According to DFT-r2SCAN, A15 Ti₃Ir has a formation energy of -0.61 eV per atom.
According to r2SCANh, CuAl₃As₂Se₂ (P4̄m2, tetragonal) has a formation energy of -0.73 eV per atom.